Simulation summary

Within PET-OMAD-S (machine-learned potential), TiNbMo2 (Imm2) (remark: without LO-TO splitting) is found to have a highest Γ-point phonon frequency of 271 1/cm.
the hcp Sr(10-10) surface (3.6 Å film) was studied in GGA-PBEsol, where its E_vac − EF equals 2.66 eV. Experimentally, Sr (Fm-3m) has a work function of 2.6 eV (value at 0 K).
An As dopant on a Ge site in ordered Si0.5Ge0.5 (Imm2) (under +1.2% of biaxial strain in the (110) plane, 1 in 16) was studied in GGA-PBEsol, where its a-axis lattice constant equals 3.900 Å, its lattice constant b equals 3.963 Å, its lattice constant c equals 5.604 Å, its average nearest-neighbor distance at the 4-coordinate dopant site equals 2.447 Å and its lattice volume change on a per-atom basis equals -0.349 %.
the C38-type MnAlGe(100) surface (9.6 Å film) was studied in GGA-PBEsol, where its surface energy γ equals 1.65 J m-2.